(110)-oriented Ir₅MgW₄ surface (#123), 5.9-Å-thick slab
functional: HSE06 hybrid DFT
calculated bandgap energy: 0.00 eV

AlFe₄Ga₃Ir₄Mn₄ (#215)
functional: HSE06 hybrid DFT
calculated bandgap energy: 0.00 eV

(010)-oriented Al₅Co₂NiRu₂ surface (#38), 6.1-Å-thick slab
functional: HSE06 hybrid DFT
net magnetic moment μ: 0.35 μB per atom

NbNi2Sn (Fm-3m), In substituting for Sn, 1 in 8
functional: GGA-PBEsol
remark: doubtful
energy of substitution: -0.05 eV

(101)-oriented FeGa₂Ir₃ surface (#123), 5.7-Å-thick slab
functional: HSE06 hybrid DFT
calculated bandgap energy: 0.00 eV

(0001)-oriented Pd₃Se₂ surface (#155), 10.4-Å-thick slab
functional: optB88-vdW
remark: doubtful: it includes the strain energy of another functional's geometry
E_surf: 1.11 J m⁻²

Cl₄Hg₂K₂O₃S (#11)
functional: HSE06 hybrid DFT
E_f: -1.33 eV/atom

(001)-oriented Al₄Ge₂NiSc₂ surface (#139), 9.3-Å-thick slab
functional: DFT-LDA
DOS near EF (about ±0.2 eV): 0.592 states/eV per atom

Ti3SiO (Cmcm)
functional: PBEsol+DMFT
calculated bandgap energy: 0.00 eV

Au₂Ti (#139), gold-site palladium (PdAu), 1 in every 18 substituted
functional: r2SCAN meta-GGA
energy of substitution: -0.47 eV

Bi₂O₆Sr (#162), bismuth-site ruthenium (RuBi), 1 in every 6 substituted
functional: HSE06 hybrid DFT
calculated largest energy gap near the Fermi level: 2.158 eV
calculated E_LUMO − E_HOMO: 2.158 eV
total magnetization of the cell: 3 μB
maximum site-projected spin moment: 2.080 μB
observed: undoped Bi2O6Sr (P-31m): optical gap = 2.0 eV (diffuse reflectance)

(001)-oriented α-C₃Mg₂ surface, 3.7-Å-thick slab
functional: GGA-PBEsol
calculated smallest direct gap: 1.583 eV